crystal  symmetry  method  average volume per atom [A^3/atom]
Hf1 Ta2 W3  Cmmm, no. 65  MACE-MPA-0 (machine-learned potential)  17.5